| Compound | Symmetry | System | Method | Remark | Surface energy [J/m2] |
|---|---|---|---|---|---|
| (110) Aurivillius-phase calcium bismuth niobate surface | - | - | r²SCAN+rVV10 | - | 1.16 |
| (20-21) zirconium tin carbide MAX phase surface | - | - | DFT (r2SCAN) | - | 1.71 |
| Li4MgHg3 | Immm | (103) surface | DFT (r2SCAN) | - | 0.68 |
| (111) SrPd8Cu4 surface | I4/mmm | - | DFT (r2SCAN) | - | 1.51 |
| (103) Cd4Se3S surface | I-42m | - | r²SCAN+rVV10 | - | 0.66 |
| (010) Sr3CaO4 surface | Cmmm | - | DFT (r2SCAN) | - | 0.64 |
| Lu3Al5O12 (LuAG) | Ia-3d | (100) surface plane | DFT (r2SCAN) | may be polar | 2.60 |
| La3ZnRhS7 | P63 | (10-12) surface | DFT (r2SCAN) | may be polar | 0.80 |
| (230) Mg3ZnO4 surface | Pmn21 | - | DFT (r2SCAN) | - | 1.44 |
| (010) Sc6Fe2Cd surface | Immm | - | DFT (r2SCAN) | - | 1.44 |
| (110) LaRuSi3 surface | I4mm | - | DFT (r2SCAN) | - | 1.36 |
| (100) alpha-cadmium diphosphide surface | - | - | DFT (r2SCAN) | - | 0.49 |
| As2S3 (arsenic trisulfide) | Pnma | (101) surface plane | r²SCAN+rVV10 | - | 0.23 |
| (11-1) GaSiO3 surface | C2/c | - | DFT (r2SCAN) | - | 0.78 |
| Ti3IrO | Cmcm | (010) surface | DFT (r2SCAN) | - | 2.00 |
| (10-11) ZnGe(SO4)3 surface | R3c | - | DFT (r2SCAN) | may be polar | 0.60 |